First-principles data

- bixbyite In₂O₃ [Ia3̄, No. 206], (Oᵢ–Oᵢ) defect complex, charge +1, spin 1/2, about C1 symmetry, nucleus: In with 6 O at 2.11 to 2.24 Å, 4.63 Å from the atom with the most spin: PBEsol on HSE06 geometries (remark: the isotropic part lacks core polarization) isotropic hyperfine coupling constant a_iso for ¹¹⁵In -7.28 MHz, axial hyperfine parameter b for indium-115 (with A∥ = a + 2b) 0.45 MHz
- monoclinic indium gallium zinc oxide (InGaZnO₄) [P2/m, No. 10], Nᵢ, Ga and Zn ordered in rows, charge +1, spin 1, about Cs symmetry, nucleus: In with 6 O at 2.10 to 2.31 Å, 2.95 Å from the atom with the most spin: DD-PBE0 on HSE06 geometries (remark: this charge is never the stable one; the isotropic part lacks core polarization) isotropic hyperfine coupling constant a_iso for ¹¹⁵In 21.0 MHz, axial hyperfine parameter b for indium-115 (with A∥ = a + 2b) 3.62 MHz
- Si-I, (Feᵢ–In(Si)) defect complex, charge +1, spin 2, about Cs symmetry, nucleus: In with 4 Si at 2.50 to 2.65 Å and 1 Fe at 2.77 Å, part of the defect, 2.77 Å from the atom with the most spin: DD-PBE0 on HSE06 geometries (remark: the isotropic part lacks core polarization) isotropic hyperfine coupling constant a_iso for ¹¹⁵In -8.19 MHz, axial hyperfine parameter b for indium-115 (with A∥ = a + 2b) 16.2 MHz